Computed values

* SrNi6P2 [P4/mmm], neutral Ni vacancy (14-fold site), 36-atom cell: r2SCAN meta-GGA mean density of states in a window of roughly ±0.4 eV centred on EF 0.886 states/eV per atom, spin polarisation of the electronic states near the Fermi level -28.07 %, maximum local spin moment 0.807 Bohr magnetons
* (10-10)-oriented Ti2InN MAX phase surface, t_film = 7.9 Å: r2SCAN meta-GGA work function Φ 3.7 eV
* CrPt6Au [P4/mmm], Ga substituting for Pt (next to 4 Au and 8 Pt), 1 in 24: r2SCAN meta-GGA cell length a 3.928 angstrom, cell length c 7.908 angstrom, mean dopant-site bond length (CN = 12) 2.808 angstrom, lattice volume change on a per-atom basis -0.139 %
* SrPdCuGe2 [I-4m2], (100) surface, 4.3 Å film: GGA-PBEsol work function Φ 3.6 eV
* tetragonal Zr4GaSi [I422]: PET-MAD-S 1.6 (machine-learned potential) elastic modulus C44 79.99 GPa, νH 0.229, polycrystalline longitudinal elastic wave velocity vl 5.324 km s⁻¹, isotropic aggregate VS 3.156 km s⁻¹, Debye temperature ΘD from the average sound velocity 382.6 K
* TiGa [I41/amd], (001) surface, 14.4 Å film: GGA-PBEsol work function Φ 3.7 eV
* orthorhombic Pd4NiCuSn2 [Pmmm], neutral vacant Sn site, 32-site supercell: vdW-DF2 (remark: doubtful: the average over energy may be far from the value at the Fermi level itself, and can even change the other way) mean density of states in a window of roughly ±0.4 eV centred on EF 0.413 states/eV per atom
* Hf2TiN [Immm], (010) surface, 4.1 Å film: r2SCAN meta-GGA mean nearest-neighbor separation 2.204 angstrom, film thickness (nucleus to nucleus) 2.570 angstrom, shortest interatomic contact 2.173 angstrom
* monoclinic HfO2 [P21/c], Ce substituting for Hf, 1 in 8: GGA-PBEsol (remark: doubtful: two programs disagree under PBEsol) energy of substitution 1.0 eV
* (10-11)-oriented rhombohedral Ru4Ir surface [R-3m], t_film = 6.9 Å: r2SCAN+SOC mean density of states in a window of roughly ±0.2 eV centred on EF 1.280 states/eV per atom
* trigonal In5GaAs6 [P3m1], neutral vacant As site (site 3 of 6), 36-atom cell, μi = μi(pure element): PET-OMAD-S (machine-learned potential) energy of formation 2.2 eV
* TaSn2S4Se2, Te substituting for S (next to 3 Sn) in a sheet, 1 in 12: WC (remark: doubtful) work function Φ 5.5 eV
* tetragonal ZrPt5Sb [P4/mmm], Ta incorporated on the Zr sublattice, 1 of 4 replaced: mBEEF mean density of states in a window of roughly ±0.4 eV centred on EF 0.494 states/eV per atom
* KCuTe, (11-20)-oriented film, ≈11-Å-thick layer with the outermost K substituted by Na, indices in the ordered crystal's lattice basis: r2SCAN meta-GGA CBM depth below vacuum 2.9 eV
* monoclinic Ga3Al2As5 [Cm]: HSE06 hybrid DFT calculated widest band gap in the vicinity of the Fermi level 1.944 eV, calculated occupied-unoccupied gap 1.944 eV [experimental value: Al0.40Ga0.60As (alloy, F-43m): band gap 1.92 eV (film, 296 K, band-edge photoluminescence peak energy, composition by AES)]
* trigonal TiMo3Ga2C2 [P3m1]: r2SCAN meta-GGA heat of formation -0.4 eV/atom
* Au7In6Sn2 [R3], Ga substituting for In (11-fold site), 1 in 12: GGA-PBEsol mean density of states in a window of roughly ±0.4 eV centred on EF 0.373 states/eV per atom
* trigonal Mg8Ta3NbO18 [P3]: GGA-PBEsol mixing energy relative to Mg4Ta2O9 and Mg4Nb2O9 in the P-3c1 structure -0.148 meV/atom
* monoclinic TlAuI6 [C2/m]: r2SCAN meta-GGA heat of formation -0.4 eV/atom
* (001)-oriented tetragonal Mn2Pd3 surface [I4/mmm], t_film = 15.5 Å: BLYP (remark: not the ground state) mean density of states in a window of roughly ±0.2 eV centred on EF 0.482 states/eV per atom, spin polarisation of the electronic states near the Fermi level -37.66 %, maximum local spin moment 3.872 Bohr magnetons
* (110)-oriented cubic FeW3 surface [Fm-3m], t_film = 8.7 Å: GGA-PBEsol net magnetization 0.4 μB/atom
* (10-10)-oriented hexagonal La3Pt2In3 surface [P-62m], t_film = 6.7 Å: GGA-PBEsol (remark: doubtful) mean density of states in a window of roughly ±0.2 eV centred on EF 0.686 states/eV per atom
* (311)-oriented cubic Po surface [Pm-3m], t_film = 7.0 Å: HSE06 hybrid DFT mean density of states in a window of roughly ±0.2 eV centred on EF 0.528 states/eV per atom
* orthorhombic ScInN2 [Pmc21], Zr incorporated on the Sc sublattice, 1 of 8 replaced: r2SCAN meta-GGA calculated widest band gap in the vicinity of the Fermi level 2.046 eV, calculated occupied-unoccupied gap 0.000 eV